Computed values

Ru diffusion along the coincidence interface of Cu(111) with N-terminated WC-type TaN(0001), matched at 4:3 surface cells, rotated by 30°, TaN strained by -0.6% and -0.6% / r²SCAN (remark: this method missed its lab check; an idealized interface) / diffusion barrier of the Ru_CuV_Cu pair along [$\bar{1}$01]: 1.39 eV / diffusion barrier of the Ru_CuV_Cu pair along [1$\bar{2}$1]: 1.39 eV
m-HfO$_2$, C–La complex (C$_\text{O}$–La$_\text{Hf}$), O site in a shell of 4 Hf, mean radius 2.20 Å, charge states -1 and -2 with net moments of 0 μB and 1 μB respectively, the -2 state being metastable / HISS (remark: a lower electronic state was found; from an extrapolated curve; such values missed their lab check) / relaxation energy in charge state -2, from the equilibrium geometry of charge state -1: 2.98 eV / Huang–Rhys factor in charge state -2, starting from the geometry of charge state -1: 97
2D MoS$_2$ (one monolayer thick) after uptake of 1.4 H atoms per nm², removal of one surface atom as H2S(g), 1.40 nm^2 surface supercell / HSE06//r²SCAN+rVV10 (remark: not checked against measurements; an upper bound) / lowest-energy removal cost among the sites examined, any ligands taken off the surface: -0.02 eV
a regular Si-O bond near the interface of SiO2 on relaxed Si0.25Ge0.75(001), 0.4 Å into the Si0.25Ge0.75 from interface 1, total charge 0, reaction: Si-O + H2 → Si-H + H-O / HSE06 (remark: one path at one site in one model; the products have a lower arrangement; not checked against measurements) / final-state energy relative to the isolated neutral site and gas-phase H$_2$: 1.44 eV
the gas-phase reaction WCl5(NCMe) → WCl5 + MeCN, NCMe: acetonitrile / a collision-limit estimate on PBE0-D3(BJ) (remark: not checked against measurements; spin-orbit coupling is treated only roughly) / log10(k∞,max/s⁻¹) at 200 °C: 8.9 / log10(k∞,max/s⁻¹) at 300 °C: 10.4 / log10(k∞,max/s⁻¹) at 400 °C: 11.4
an O vacancy with added N near the interface of amorphous HfO2 on amorphous SiO2, 2.0 Å into the amorphous HfO2 from interface 1 / r²SCAN (remark: one site in one model; shallow levels aren't counted; the passivant doesn't stay bonded at the defect; the defect moves or rebonds away from this site; a nearby site is lower; a lower state of another sort isn't counted; includes a wider rearrangement of the stack; a more oxidized form may be more stable) / stable charge state q at E$_F$ = E$_V$ (amorphous HfO$_2$): 5 e / stable charge q with the Fermi energy at the amorphous HfO$_2$ conduction-band edge: -1 e
amorphous In-Ga-Zn oxide (In:Ga:Zn = 3:2:1), O atom (bonded to 1 In, 1 Ga and 1 Zn; 3.52 Å from the defect) at an O vacancy (charge +2; the missing O was bonded to 1 In, 2 Ga and 1 Zn; nearest metals In at 2.3 Å, Zn at 2.4 Å, Ga at 2.6 Å, Ga at 2.7 Å and Ga at 3.1 Å) / r²SCAN (remark: such values missed their lab check; a learned potential made the glass) / ¹⁷O quadrupole coupling C_Q (eQV_zz/h): 5.60 MHz / quadrupolar asymmetry: 0.13
clean rutile SnO$_2$ (110) surface, ordered monolayer of the phosphonic acid C6H6F9O3P (R-PO(OH)2 → RPO3H* + H*, R = 1H,1H,2H,2H-perfluorohexyl, H* on a surface anion) / r²SCAN+rVV10 on rev-vdW-DF2 geometries (remark: not checked against measurements; sensitive to the slab's thickness; a small difference, which magnifies errors; at one density or more, a proton has passed between the heads, so the equation gives their average form; at one density or more, protons moved, so the layer isn't quite the equation's product) / grafting energy per additional molecule between grafting densities of 2.33 and 3.11 nm⁻² (negative = favourable): -2.2 eV
Al vacancy near the interface of pseudomorphic Al$_{0.25}$Ga$_{0.75}$N on GaN(0001), 6.1 Å into the Al$_{0.25}$Ga$_{0.75}$N from interface 2, the N-face (000$\bar{1}$) of GaN against Al$_{0.25}$Ga$_{0.75}$N, site bonded to 4 N / HSE06 (remark: one site in one model; the defect moves or rebonds away from this site; this method missed its lab check) / A$_{iso}$(14N) of the atom with the highest spin population, q = +4: 33.4 MHz
O interstitial near the amorphous HfO$_2$/amorphous In$_2$O$_3$ interface, 1.4 Å from interface 1 inside amorphous In$_2$O$_3$, coordinated by 2 In + 1 O in the +2 charge state and by 4 In in the -2 state, Fermi level at the a-In$_2$O$_3$ valence-band maximum, isolated O$_2$ molecule as reference / HISS (remark: one site in one model; not checked against measurements) / defect formation energy E$_f$ for q = 0: 0.64 eV
AlN(0001) with H background coverage around the reaction site, reaction OH* + H* → H2O(g) (recombinative desorption) at two neighbouring top atoms (Al-OH and Al-H), θ(H) = 3/4, in-plane cell area 1.00 nm² / r²SCAN+rVV10 / Bader charge of the reacting H atom at the transition state: 0.06 e / Bader charge of the reacting O atom at the transition state: -1.33 e
CH$_3$CH$_2$I* dissociation to CH$_2$CH$_2$I* + H* on PF$_3$/Mo(110) with 3.6 PF$_3$ species/nm², cell cross-section 1.12 nm^2 / optB88-vdW//rev-vdW-DF2 (remark: the same calculation in rev-vdW-DF2 missed its lab check on clean surfaces' barriers; the clean surface's value is doubtful; the saddle is mainly another motion than the bond's breaking; further bonds break past the saddle) / difference in gas-referenced transition-state energy between the covered and clean surfaces (covered − clean): -0.21 eV
gaseous Mo(NtBu)(NMe2), name: (tert-butylimido)(dimethylamido)molybdenum / G0W0@ωB97X-D3(BJ)//ωB97X-D3(BJ) (remark: not checked against measurements) / electron binding energy of occupied level 13, numbered downward from the highest with degenerate levels taken together: 12.4 eV / electron binding energy of occupied level 14, numbered downward from the highest with degenerate levels taken together: 12.9 eV / electron binding energy of occupied level 15, numbered downward from the highest with degenerate levels taken together: 13.2 eV / electron binding energy of occupied level 16, numbered downward from the highest with degenerate levels taken together: 13.8 eV / electron binding energy of occupied level 17, numbered downward from the highest with degenerate levels taken together: 14.9 eV / electron binding energy of occupied level 18, numbered downward from the highest with degenerate levels taken together: 15.0 eV
baddeleyite (ZrO$_2$), Tc at the Zr position (Tc$_\text{Zr}$), spin state with total moment 1 μB for defect charge +2 and 2 μB for defect charge +1 / r²SCAN (remark: this method missed its lab check) / transition level ε(2+/+) measured from the VBM: 0.73 eV / transition level ε(2+/+) measured down from the CBM: 3.42 eV
alpha-quartz GeO$_2$, interstitial S (S$_\text{i}$), in the lowest-lying minimum on its diffusion path / r²SCAN (remark: a rival form or path lies close; not checked against measurements) / lowest eigenvalue of the elastic dipole tensor in charge state 0 (positive for lattice expansion): 2.5 eV / P$_2$ (q = 0), elastic dipole tensor eigenvalue with P$_1$ ≤ P$_2$ ≤ P$_3$ (positive for expansion): 6.2 eV / largest eigenvalue of the defect force-dipole tensor at charge 0 (positive when the defect expands the lattice): 11.1 eV
the reaction SiCl2N(CH3)2* → SiClN(CH3)2* + Cl* on Sc/Si-terminated ScSi(010) (axes c < a < b) / r²SCAN+rVV10//rev-vdW-DF2 (remark: the same calculation in rev-vdW-DF2 missed its lab check; the saddle has no imaginary mode on a rigid slab) / intrinsic activation energy of the surface step, from the adsorbed reactant: 0.01 eV
aqueous species Y(C$_2$H$_4$NO$_2$)(OH)(H$_2$O)$_5$⁺, dodecahedral, singlet, ligand bound by 1 amine N and 1 carboxyl O; ligand, in any protonation state: glycinate / ωB97M-V/SMD//B3LYP-D4 with no outer waters / IAO partial charge of Y: 1.37 e / total IAO charge on the glycinate ligand: -0.56 e / ⟨q$_{IAO}$⟩ of the H₂O ligands: 0.16 e / net charge of the coordinated OH group in the intrinsic atomic orbital basis: -0.59 e / IAO charge on the most positive H: 0.430 e
(101)-oriented α-cristobalite SiO$_2$ with 4.9 single surface silanol groups per square nanometer, etch step (*NH)SiF2(CH3) + H2O(g) → *NH2 + SiF2(CH3)(OH)(g) (H2O breaking the last Si-N back bond), supercell cross-section 1.63 nm² / transition-state theory on r²SCAN+rVV10 (remark: this method missed its lab check on barriers) / common logarithm of the rate in s⁻¹ per empty site for crossing the barrier from the gas at 1 Torr and 25 °C: -6.5 / common logarithm of the rate in s⁻¹ per empty site for crossing the barrier from the gas at 1 Torr and 250 °C: -2.8 / common logarithm of the rate in s⁻¹ per empty site for crossing the barrier from the gas at 1 Torr and 600 °C: -0.8 / log₁₀[k(25 °C)/s⁻¹] for reaction from the adsorbed complex: -5.3 / log₁₀[k(250 °C)/s⁻¹] for reaction from the adsorbed complex: 2.4 / log₁₀[k(600 °C)/s⁻¹] for reaction from the adsorbed complex: 6.5
NbN(100) slab, initially bare, with H surface coverage of 5.2 atoms per square nanometre, reaction H(g) → H(surface), 0.78 nm^2 surface supercell / r²SCAN+rVV10 (remark: not checked against measurements; a rebuilt layer, which a real surface needn't reach) / mean ΔE$_{rxn}$ from zero up to this coverage: -2.40 eV
N vacancy close to the GaN(0001)/Al$_2$SiO$_5$ interface, 0.8 Å inside GaN from its N-polar (000$\bar{1}$) interface with Al$_2$SiO$_5$ (interface 2), bonded to 3 Ga and 1 Si / HISS (remark: one site in one model; one charge is only metastable; the same calculation in HSE06 missed its lab check) / defect transition level (-1/-2) above E$_V$ of GaN: 4.66 eV
amorphous GaZnO_x (Ga/Zn = 1/2), Ga atom (bonded to 4 O; 2.95 Å from the defect) at an O vacancy (charge +2; the missing O was bonded to 1 Ga and 3 Zn; nearest metals Zn at 2.3 Å, Zn at 2.4 Å, Zn at 2.7 Å, Ga at 3.0 Å and Ga at 3.5 Å) / r²SCAN (remark: such values missed their lab check; a learned potential made the glass) / C_Q (e²qQ/h) of ⁷¹Ga: 39.1 MHz / quadrupolar asymmetry: 0.42
bare zinc-blende ZnS(110), surface Zn atom (bonded to 3 S, and to O of the adsorbate; 2.0 Å below the adsorbate-free surface's top heavy atom) beside reacted O3 (split into 3 × O (on S and Zn)), coverage 0.82 per nm² / HSE06 ΔSCF on r²SCAN+rVV10 geometries (remark: its lab check passed, but had no case like this; other products may be lower) / Zn 2p3/2 binding energy shift relative to the substrate peak: 0.11 eV
amorphous GaZnO_x (Ga/Zn = 5/1), O atom (bonded to 2 Ga and 1 Zn; 3.01 Å from the defect) at an O vacancy with one H 2.2 Å away (charge -1; as H on metal; the missing O was bonded to 2 Ga and 1 Zn; the metals nearest to the vacant site are Ga at 1.6 Å, Ga at 1.7 Å, Zn at 2.4 Å, Ga at 3.0 Å and Ga at 3.1 Å) / HSE06 on r²SCAN geometries (remark: such values missed their lab check; a learned potential made the glass; metals trap two of the electrons) / ¹⁷O quadrupole coupling C_Q (eQV_zz/h): 5.34 MHz
a-In–Ga–Zn–O with cation ratio In:Ga:Zn = 1:4:1, Ga atom (bonded to 5 O; to 4 O without the defect; 2.54 Å from the defect) (the higher in coupling of 2 such) at interstitial H (charge -1; as a hydroxyl; nearest metals Ga at 2.4 Å, Zn at 2.4 Å, Ga at 2.5 Å, Ga at 2.5 Å and In at 2.8 Å) / HSE06 on r²SCAN geometries (remark: such values missed their lab check; a learned potential made the glass; metals trap two of the electrons, and in HSE06 such forms are almost never as stable as charge +1) / C_Q (e²qQ/h) of ⁷¹Ga: 26.7 MHz
ordered In$_{0.25}$Al$_{0.75}$P (P$\bar{4}$3m), Sn at the P position (Sn$_\text{P}$), ordered phase of the alloy / DD-RSH-CAM (remark: a charge may not be stable; this method missed its lab check) / transition level ε(2+/+) measured from the VBM: 0.25 eV / transition level ε(2+/+) measured down from the CBM: 2.29 eV
bare Cu(111), band of the bend of NH bonded to C and two Cu (mixed with the skeletal bend at CH bonded to two C; skeletal bend at C bonded to two C and N; the 4th highest in wavenumber of 4 such; one mode per cell) at the reacting site after the step aniline → NHPh* + H* (aniline dissociates at a bond to H), 0.9 nm² cell / r²SCAN+rVV10 (remark: not checked against measurements; the product may have lower forms) / I$_{IR}$ per cell (E ⊥ surface): 0.2 km/mol
gas-phase reaction of copper acetylacetonate, Cu(acac)2, with atomic oxygen to form Cu(CH$_3$C(O)CHC(CH$_2$)O)(acac) and OH, acac: acetylacetonate / PW6B95-D3(BJ)//ωB97X-D3(BJ) (remark: the same calculation in ωB97M-V missed its lab check on transition metals' reaction enthalpies) / reaction enthalpy ΔH$_r$ (298 K): -37.9 kJ mol⁻¹
a-In–Ga–Zn–O with cation ratio In:Ga:Zn = 2:1:3, Ga atom (bonded to 4 O; 3.76 Å from the defect) at an O vacancy holding one H (charge -1; as H on metal; the missing O was bonded to 2 In and 1 Ga; nearest metals In at 1.9 Å, Ga at 1.9 Å, In at 2.4 Å, Zn at 2.6 Å and Zn at 3.3 Å) / LAK on r²SCAN geometries (remark: such values missed their lab check; a learned potential made the glass; it may ionize in a larger cell; metals trap two of the electrons, and in HSE06 such forms are almost never as stable as charge +1) / C_Q (e²qQ/h) of ⁷¹Ga: 18.2 MHz
gaseous Ge(SiMe3)Cl3, name: trichloro(trimethylsilyl)germane / binary-encounter-Bethe (BEB) theory on Hartree-Fock orbitals with an ωB97M-V threshold (remark: this method missed its lab check) / maximum total EI cross section: 23.3 Å²
dissociation of adsorbed IrCl3 into adsorbed IrCl2 and Cl on Si-precovered Ir(111) (7.8 Si atoms per nm²), 1.03 nm² cell / rev-vdW-DF2 (remark: this method missed its lab check on clean surfaces' barriers; the surface itself rearranges; a pose with a barely broken bond is lower; an adsorbed state may be short-lived; it may split as it lands) / intrinsic activation energy of the surface step, from the adsorbed reactant: 0.15 eV
an O vacancy with 2 N in place of 2 O beside it near the interface of amorphous ZrO2 on amorphous Al2O3, 0.1 Å into the amorphous Al2O3 from interface 1 / r²SCAN (remark: one site in one model; a metastable level in HSE06; involves a charge at which two N have bonded as N2 or its anion; a nearby site is lower; a lower state of another sort isn't counted; includes a wider rearrangement of the stack; an unsure charge correction; the same calculation in HSE06 missed its lab check) / Fermi level above the amorphous ZrO$_2$ VBM at which charge states +6 and +5 have equal formation energy: 1.29 eV
diamond cubic Si (Fd-3m), S on Si's site next to interstitial N, in its lowest form at each charge / HSE06 / lowest eigenvalue of the elastic dipole tensor in charge state 0 (positive for lattice expansion): -0.5 eV / P$_2$ (q = 0), elastic dipole tensor eigenvalue with P$_1$ ≤ P$_2$ ≤ P$_3$ (positive for expansion): 2.3 eV / largest eigenvalue of the defect force-dipole tensor at charge 0 (positive when the defect expands the lattice): 15.6 eV